Calculations on N$_{3}$Th$_{2}$Ti (space group #71) with r2SCAN yield a crystallographic density D$_{x}$ of 10.14 g/cm3, an energy relative to competing phases of 39 meV/atom, a cohesion energy of 6.92 eV atom⁻¹ and a DOS at E$_{F}$ of 0.36 per eV per atom.

With r2SCAN, we obtain for CdRhSn (space group #38) a crystallographic density D$_{x}$ of 8.85 g/cm3, an energy relative to competing phases of 67 meV/atom, a cohesion energy of 3.53 eV atom⁻¹ and a DOS at E$_{F}$ of 0.46 per eV per atom.

With r2SCAN+rVV10, we obtain for ordered Bi$_{2}$Se$_{2.5}$S$_{0.5}$ (space group #12) a crystallographic density D$_{x}$ of 7.06 g/cm3, an energy relative to competing phases of 87 meV/atom and a cohesion energy of 3.03 eV atom⁻¹.

Calculations on ReTeSe (space group F-43m) with r2SCAN+rVV10 yield a crystallographic density D$_{x}$ of 9.74 g/cm3 and an energy relative to competing phases of 14 meV/atom.

With r2SCAN, we obtain for Ba3CaF8 (space group I4/mmm) a crystallographic density D$_{x}$ of 4.62 g/cm3, an energy relative to competing phases of 38 meV/atom and a cohesion energy of 5.41 eV atom⁻¹.

With r2SCAN+rVV10, we obtain for bismuth trioxide (space group #227) a crystallographic density D$_{x}$ of 8.83 g/cm3, an energy relative to competing phases of 50 meV/atom and a cohesion energy of 3.99 eV atom⁻¹. In the lab, Bi2O3 (P21/c) shows a cohesive energy of 1735.6 kJ/mol, or 3.5977 eV per atom (298 K, enthalpy of atomisation at 298.15 K). In the lab, Bi2O3 (α (bismite), P21/c) shows a density of 9.371 g/cm³ (298 K, X-ray density).

Calculations on Al$_{7}$LiN$_{6}$O$_{2}$ (space group #10) with r2SCAN yield a crystallographic density D$_{x}$ of 3.10 g/cm3, an energy relative to competing phases of 31 meV/atom and a cohesion energy of 5.76 eV atom⁻¹.

With r2SCAN, we obtain for Pt2AgAu3 (space group Amm2) a crystallographic density D$_{x}$ of 18.07 g/cm3, an energy relative to competing phases of 39 meV/atom, a cohesion energy of 4.08 eV atom⁻¹ and a DOS at E$_{F}$ of 0.41 per eV per atom.

With r2SCAN, we obtain for O$_{12}$Sb$_{5}$Y$_{3}$ (space group #199) a crystallographic density D$_{x}$ of 5.68 g/cm3, an energy relative to competing phases of 272 meV/atom and a cohesion energy of 5.10 eV atom⁻¹.

With r2SCAN, we obtain for FeN$_{2}$Ti (space group #62) a crystallographic density D$_{x}$ of 5.03 g/cm3, an energy relative to competing phases of 53 meV/atom, a cohesion energy of 5.74 eV atom⁻¹ and a DOS at E$_{F}$ of 0.10 per eV per atom.

Calculations on GeISbTe$_{2}$ (space group #166) with r2SCAN yield a crystallographic density D$_{x}$ of 5.66 g/cm3, an energy relative to competing phases of 35 meV/atom and a cohesion energy of 2.60 eV atom⁻¹.

Calculations on C$_{3}$Ga$_{2}$Ta$_{4}$ (space group #164) with r2SCAN yield a crystallographic density D$_{x}$ of 12.42 g/cm3, an energy relative to competing phases of 31 meV/atom, a cohesion energy of 7.26 eV atom⁻¹ and a DOS at E$_{F}$ of 0.25 per eV per atom.

With r2SCAN, we obtain for Fe2RuRh3Sn2 (space group Pn-3m) a crystallographic density D$_{x}$ of 10.54 g/cm3, an energy relative to competing phases of 27 meV/atom, a cohesion energy of 5.10 eV atom⁻¹ and a DOS at E$_{F}$ of 0.77 per eV per atom.

With r2SCAN, we obtain for BaPt4P6 (space group C2/c) a crystallographic density D$_{x}$ of 9.39 g/cm3, an energy relative to competing phases of 3 meV/atom and a cohesion energy of 5.01 eV atom⁻¹.

With r2SCAN, we obtain for O$_{7}$TiV$_{2}$ (space group #205) a crystallographic density D$_{x}$ of 2.77 g/cm3, an energy relative to competing phases of -18 meV/atom and a cohesion energy of 6.14 eV atom⁻¹.

With r2SCAN+rVV10, we obtain for AsCs$_{2}$Na (space group #194) a crystallographic density D$_{x}$ of 3.87 g/cm3, an energy relative to competing phases of -3 meV/atom and a cohesion energy of 1.93 eV atom⁻¹.

With r2SCAN+rVV10, we obtain for HfInLiS$_{4}$ (space group #91) a crystallographic density D$_{x}$ of 4.74 g/cm3, an energy relative to competing phases of 18 meV/atom and a cohesion energy of 4.72 eV atom⁻¹.

With r2SCAN+rVV10, we obtain for Li2Hf3Te7 (space group R3) a crystallographic density D$_{x}$ of 6.90 g/cm3, an energy relative to competing phases of 35 meV/atom and a cohesion energy of 4.40 eV atom⁻¹.

Calculations on C$_{2}$NTi$_{6}$ (space group #136) with r2SCAN yield a crystallographic density D$_{x}$ of 4.68 g/cm3, an energy relative to competing phases of 4 meV/atom, a cohesion energy of 6.33 eV atom⁻¹ and a DOS at E$_{F}$ of 0.57 per eV per atom.

Calculations on zinc hexafluorostannate (space group #148) with r2SCAN yield a crystallographic density D$_{x}$ of 4.66 g/cm3, an energy relative to competing phases of -78 meV/atom and a cohesion energy of 3.94 eV atom⁻¹.

Calculations on AlIPd$_{4}$Zn (space group #123) with r2SCAN yield a crystallographic density D$_{x}$ of 8.47 g/cm3, an energy relative to competing phases of 174 meV/atom, a cohesion energy of 3.70 eV atom⁻¹ and a DOS at E$_{F}$ of 0.25 per eV per atom.

Calculations on InMg$_{5}$Sb$_{4}$ (space group #164) with MS2 yield a crystallographic density D$_{x}$ of 4.49 g/cm3 and a DOS at E$_{F}$ of 0.24 per eV per atom.

With r2SCAN+rVV10, we obtain for Bi2CuNd (space group P4/nmm) a crystallographic density D$_{x}$ of 10.23 g/cm3, an energy relative to competing phases of 24 meV/atom and a DOS at E$_{F}$ of 0.26 per eV per atom.

With r2SCAN+rVV10, we obtain for Ba$_{2}$S$_{9}$Sr$_{6}$Yb (space group #162) a crystallographic density D$_{x}$ of 4.19 g/cm3, an energy relative to competing phases of 34 meV/atom and a cohesion energy of 5.01 eV atom⁻¹.

Calculations on W3NiB3 (space group Cmcm) with r2SCAN yield a crystallographic density D$_{x}$ of 14.85 g/cm3, an energy relative to competing phases of -8 meV/atom, a cohesion energy of 7.17 eV atom⁻¹ and a DOS at E$_{F}$ of 0.28 per eV per atom.

With r2SCAN+U, we obtain for Y3WO7 (space group Cmcm) a crystallographic density D$_{x}$ of 6.50 g/cm3 and an energy relative to competing phases of 15 meV/atom.

With r2SCAN, we obtain for Fe$_{3}$Sn (space group #221) a crystallographic density D$_{x}$ of 8.49 g/cm3, an energy relative to competing phases of 96 meV/atom, a cohesion energy of 4.21 eV atom⁻¹ and a DOS at E$_{F}$ of 0.39 per eV per atom.

With r2SCAN, we obtain for Fe$_{2}$Ir$_{4}$MgSc (space group #123) a crystallographic density D$_{x}$ of 13.59 g/cm3, an energy relative to competing phases of 43 meV/atom, a cohesion energy of 5.89 eV atom⁻¹ and a DOS at E$_{F}$ of 0.20 per eV per atom.

With r2SCAN, we obtain for CdIn$_{2}$N$_{4}$Sn (space group #26) a crystallographic density D$_{x}$ of 6.87 g/cm3, an energy relative to competing phases of 65 meV/atom, a cohesion energy of 3.51 eV atom⁻¹ and a DOS at E$_{F}$ of 0.00 per eV per atom.

Calculations on theta-aluminium oxide with r2SCAN yield a crystallographic density D$_{x}$ of 3.62 g/cm3 and a cohesion energy of 6.43 eV atom⁻¹. Experiment gives it a density of 3.56 g/cm³ (θ, monoclinic). Experiment gives Al2O3 (phase not stated) a cohesive energy of 6.39 eV per atom.

Calculations on KNi2AlGe (space group P4/nmm) with r2SCAN+rVV10 yield a crystallographic density D$_{x}$ of 4.25 g/cm3, a cohesion energy of 4.01 eV atom⁻¹ and a DOS at E$_{F}$ of 0.747 per eV per atom.

Calculations on CrNb4V2SiO20 (space group P-4) with r2SCAN+rVV10 yield a crystallographic density D$_{x}$ of 4.14 g/cm3, an energy relative to competing phases of 4 meV/atom and a cohesion energy of 6.33 eV atom⁻¹.